Simulation summary

rhombohedral KLiNb$_{2}$S$_{6}$ (R3), +1% equibiaxial strain in (10$\bar{1}$0); DFT-PBEsol; cell volume per atom 25.5 Å³/atom
monoclinic TaPt$_{3}$Se$_{8}$ (C2/m), under 2 GPa pressure; r2SCAN+D3(BJ); cell volume per atom 21.0 Å³/atom